DFT results

compound	symmetry	system	theory	remark	result
Nb₁₃W₃	#38	neutral missing Nb atom (V_Nb) (site 2 of 7), cell size N_atoms = 32	optPBE-vdW	-	near-Fermi-level density of states (DOS, window half-width ≈ 0.4 eV) 1.133 states/eV per atom
Ba₂Ca₇	#162	-	DFT-LDA	doubtful: it includes the strain energy of another functional's geometry	enthalpy of formation 0.06 eV per atom
Pd₃Al	#140	substitutional Sn on the Al site (Sn_Al), 1 out of 8	optB88-vdW	-	near-Fermi-level density of states (DOS, window half-width ≈ 0.4 eV) 0.543 states/eV per atom
MgCd₂Se₃	#44	(010) slab, 6.4 Å thick film	PBEsol+D3(BJ)	doubtful: it includes the strain energy of another functional's geometry	surface energy 0.64 J m-2